When the recoil ejection of Hf(NH2) from the surface of aminated monoclinic HfO2(001), with 3.8 bridging NH2 and 3.8 bridging OH per nm² (kick along the outward normal to the group Hf(NH2) as a whole with ligands that it shared with its neighbours, which has 5 Hf-O and 1 N-Hf bonds to the surface and whose Hf lies 2.15 Å below the highest atom, 1.06 nm² cell at 0 K) is calculated with r2SCAN molecular dynamics (remark: not checked against measurements; may be off, as the trajectory didn't conserve energy well; it passes close to another atom; the threshold for a recoil of one of its atoms alone could be quite different), the threshold recoil energy at which the Hf leaves as HfO(NH2)(OH) is 14.4 eV.
When the recoil ejection of GeCl from the surface of initially bare Ge(100), with buckled dimers (p(2×2)), then modified (added Cl: 3.1 per nm²) (kick along the outward normal to the group GeCl as a whole, which has 3 Ge-Ge bonds to the surface and whose Ge lies 2.03 Å below the highest atom, 1.28 nm² cell at 0 K) is calculated with r2SCAN molecular dynamics (remark: this method missed its lab check on differences between elements' cohesive energies; a weaker kick sends it skimming sideways, and might free it in the end; the threshold for a recoil of one of its atoms alone could be quite different), the min. recoil energy required for ejection is 5.94 eV and the threshold recoil energy divided by the unrelaxed removal energy is 1.26.